With DFT (r2SCAN), we obtain for CuNi2Zr2 (Immm) an unscreened free-carrier plasma energy ħω_p of 4.06 eV, a minimum unscreened plasma energy over polarizations of 3.12 eV, a lowest plasmon energy of 14.96 eV, a plasmonic quality factor −ε_1/ε_2 at 633 nm of 0.13, a solar absorptance of an opaque sample of 39 % and a daylight transmittance of a 10 nm film of 21 %.
Calculations on HfSc2Ba3O9 (P-3m1) with hybrid DFT (HSE06) yield a calculated E_gap of 0.00 eV.